MVS gives rhombohedral Ag2 Mg1 Mn2 O6 [R-3] a net spin moment of 0.55 Bohr magnetons per atom.
r2SCAN-L predicts that tetragonal C4H12Cl2CuN20 [P4nc] has a net spin moment of 0.03 Bohr magnetons per atom.
PBEsol predicts that Ti2CoPt2CuAl2 [P-4m2] (+4.5% shear strain between [001] and [100]) (remark: not the ground state) has a net spin moment of 0.23 Bohr magnetons per atom.
r2SCAN+rVV10 predicts that hexagonal Co1 Ni3 [P-6m2] (ε_biax = +1.5% in the (0001) plane) has a net spin moment of 1.03 Bohr magnetons per atom. In experiments on unstrained Co0.25Ni0.75 (alloy, fcc, Fm-3m), the saturation moment per atom is 0.876 μB (298 K).
r²SCAN predicts that MnB4 [Pnnm] (+3% biaxial strain in the (100) plane, other dimensions held) has a net spin moment of 0.15 Bohr magnetons per atom.
v2-sregTM gives hexagonal Re3 Se2 Te4 [P-6m2] a net spin moment of 0.26 Bohr magnetons per atom.
r2SCAN-L gives CrBO4 [I-4] a net spin moment of 0.17 Bohr magnetons per atom.
r²SCAN predicts that tetragonal Eu1 O6 Sr1 Ti2 [I-42m] (6 GPa) has a net spin moment of 0.69 Bohr magnetons per atom.
LDA gives KRhF6 [R-3] (-1% biaxial strain in the (10-10) plane) a net spin moment of 0.25 Bohr magnetons per atom.
r²SCAN gives tetragonal perovskite SrRuO3 [I4/mcm] a net spin moment of 0.40 Bohr magnetons per atom. Experiment gives SrRuO3 (orthorhombic) a saturation moment per atom of 0.28 μB (low temperature).
r²SCAN gives BaCaRuGaO6 [F-43m] (remark: not the ground state) a net spin moment of 0.30 Bohr magnetons per atom.
MS-PBEl predicts that monoclinic C16H28CuN2O2 [C2/c] has a net spin moment of 0.02 Bohr magnetons per atom.